Computed values

Cs3RbMg4P4 (I4mm)
functional: DFT-HSE06
computed bandgap energy: 2.2 eV

perovskite TiGdO3, (001) surface, thickness t = 10.7 Å
functional: DFT-PBEsol
total magnetic moment per atom: 1.4 μB/atom

CoTa2Si2 (C2/m), Ni(Co) defect, substitution level 1/6
functional: DFT-HSE06
ΔE_sub: -0.6 eV

orthorhombic SnSrO3 (Pnma), S(O) defect (5-fold site), 4.17% S doping
functional: DFT-HSE06
computed widest gap in the density of states around EF: 2.964 eV
computed highest occupied to lowest unoccupied eigenvalue gap: 2.964 eV
experiment: SnSrO3 (Pnma): optical gap = 3.88 eV (298 K, direct allowed transition, undoped, UV-visible absorption)

ZnCo3C (R-3m), In(Zn) defect, substitution level 1/7
functional: DFT-r2SCAN
remark: doubtful: the cells may be in different spin or electronic states, so their differences needn't come from the stated change
cell parameter a: 5.314 Å
unit-cell edge length c: 6.484 Å
mean distance between the dopant and its 12 nearest neighbours: 2.709 Å
atomic volume change ΔΩ/Ω0: -0.571 %

Sn2RhIrMg4 (P-6m2), Rh(Ir)^{0} defect, 32-site supercell
functional: DFT-PBEsol
density of states N(E) averaged over approximately EF ± 0.4 eV: 0.389 states/eV per atom

R-phase FeBiO3, Au(Fe) defect, substitution level 1/8
functional: TASK
total spin moment per cell: 3 Bohr magnetons
largest single-site spin moment (m_max): 4.126 Bohr magnetons

ZnGdPO (R-3m), (11-20) surface, thickness t = 9.7 Å
functional: EV93
total magnetic moment per atom: 1.8 μB/atom

Ga3IrY2 (P6_3/mmc)
functional: r²SCAN+SOC
remark: doubtful: it includes the strain energy of another functional's geometry
formation energy from the elements: -0.8 eV per atom

Sc4TeSe (P2_1/m)
functional: HSEsol
density of states N(E) averaged over approximately EF ± 0.4 eV: 0.741 states/eV per atom

Ru3NiSr2Ge4 (C222)
functional: SOGGA
density of states N(E) averaged over approximately EF ± 0.4 eV: 0.506 states/eV per atom

Cu2La (I4_1/amd), (100) surface, thickness t = 11.9 Å
functional: DFT-HSE06
computed bandgap energy: 0.0 eV

CoUP2 (P4/nmm), (100) surface, thickness t = 5.5 Å
functional: DFT-PBEsol
average nearest-neighbor distance ⟨dNN⟩: 2.392 Å
slab thickness between the outermost nuclei: 3.796 Å
shortest interatomic distance: 2.144 Å

GaIn2Pt5 (Pbam)
functional: r²SCAN+rVV10
remark: doubtful: it includes the strain energy of another functional's geometry
formation energy from the elements: -0.5 eV per atom

InPd3 (Pm-3m), Ag(In) defect, substitution level 1/8
functional: DFT-PBEsol
density of states N(E) averaged over approximately EF ± 0.4 eV: 0.809 states/eV per atom

In2K2I5Br (P1)
functional: DFT-PBEsol
atomic volume: 41 Å3/atom

PdCu2 (I4/mmm), (001) surface, 13.4 Å film
functional: vdW-DF-cx
work function: 4.2 eV

Zn4SeTe3 (P3m1), Zn(i)^{0} defect, pure-element reservoirs, 32-atom supercell
functional: rSCAN
remark: doubtful: it includes the strain energy of another functional's geometry
energy of formation: 2.2 eV

V4C3 (Cmmm), neutral C vacancy (site 1 of 2), 28-atom cell
functional: WC
density of states N(E) averaged over approximately EF ± 0.4 eV: 0.662 states/eV per atom

1T-PtS2 (P-3m1), Be(Pt) defect, substitution level 1/9
functional: r²SCAN+rVV10
ΔE_sub: 1.0 eV

CoSi (P21/c), (010) surface, 8.7 Å film
functional: DFT-PBEsol
surface energy σ: 2.3 J/m²

NiIr2 (Immm), (100) surface, thickness t = 12.1 Å
functional: DFT-HSE06
density of states N(E) averaged over approximately EF ± 0.2 eV: 0.786 states/eV per atom

InBi2O4F (C2/m)
functional: PBEsol0+SOC
computed widest gap in the density of states around EF: 3.848 eV
computed highest occupied to lowest unoccupied eigenvalue gap: 3.848 eV

Ca2Sc2Sb2P (I4/mmm), (100) surface, 12.1 Å film
functional: r²SCAN+SOC
remark: doubtful: it includes the strain energy of another functional's geometry
surface energy σ: 0.7 J/m²

GaMo6Si (Pm-3), Nb(Mo) defect, substitution level 1/24
functional: DFT-HSE06
density of states N(E) averaged over approximately EF ± 0.4 eV: 0.380 states/eV per atom

Cu2NiSi (I-4m2), (100) surface, thickness t = 5.4 Å
functional: DFT-HSE06
work function: 4.6 eV

Pb3Ba (R-3m), (0001) surface, thickness t = 22.6 Å
functional: r²SCAN+rVV10
remark: doubtful: it includes the strain energy of another functional's geometry
surface energy σ: 0.5 J/m²

AgScO2 (P6_3/mmc)
functional: DFT-r2SCAN
atomic volume: 14 Å3/atom

GaIn3Se3S (Pm)
functional: TM
conduction-band effective mass: 0.13 m₀

stannite-type HgCu2SiTe4, (100) surface, thickness t = 6.1 Å
functional: HSE12
computed direct gap Eg,dir: 1.477 eV

Mg2Ga (P-62m), (10-10) surface, 6.7 Å film
functional: DFT-HSE06
computed bandgap energy: 0.0 eV

AlSc4YN6 (C2/m), (100) surface, thickness t = 9.5 Å
functional: DFT (LDA)
E_vac − E_VBM: 3.6 eV